DFT results

formula	symmetry	system	theory	remark	result
GaBPAs	P3m1	-1.6% biaxial strain in the (0001) plane	r2SCAN meta-GGA	-	cell parameter a 3.525 Å; c-axis lattice parameter 6.103 Å; mass per unit volume 4.713 g/cm³; average nearest-neighbour interatomic distance 2.149 Å; shortest P–neighbor distance in the first coordination shell 2.122 Å; maximum distance from P to its first-shell neighbors 2.333 Å
SnWO$_{5}$	#6	biaxially strained by -0.75% in the (001) plane	DFT (PBEsol)	-	cell parameter a 3.766 Å; unit-cell parameter b 3.750 Å; c-axis lattice parameter 6.726 Å; mass per unit volume 6.739 g/cm³; average nearest-neighbour interatomic distance 1.895 Å; shortest Sn–neighbor distance in the first coordination shell 1.953 Å
Al$_{3}$GaO$_{6}$	#8	(010) plane strained biaxially by +4.5%, remaining dimensions unchanged	DFT (PBE)	without LO-TO splitting	highest-frequency Γ mode without LO–TO splitting 717 cm^-1
Hf$_{3}$ZrO$_{8}$	#111	biaxially strained by -1% in the (001) plane	DFT (PBEsol)	-	volume per atom 11 Å³ per atom
YbGePCl	#160	(0001) plane strained biaxially by +1.6%, remaining dimensions unchanged	rev-vdW-DF2	-	average nearest-neighbour interatomic distance 2.628 Å; shortest Yb–neighbor distance in the first coordination shell 2.697 Å; maximum distance from Yb to its first-shell neighbors 2.868 Å
HfSiC$_{2}$	#160	-	DFT (PBE)	without LO-TO splitting	highest-frequency Γ mode without LO–TO splitting 765 cm^-1
Cd$_{2}$MnS$_{3}$	#44	-	DFT (PBEsol)	-	cell parameter a 4.052 Å; unit-cell parameter b 12.10 Å; c-axis lattice parameter 5.696 Å; mass per unit volume 4.472 g/cm³; average nearest-neighbour interatomic distance 2.424 Å; shortest S–neighbor distance in the first coordination shell 2.370 Å
SnCSi$_{6}$	#160	biaxially strained by +0.5% in the (0001) plane	PET-OMat-S (machine-learned potential)	-	volume per atom 19 Å³ per atom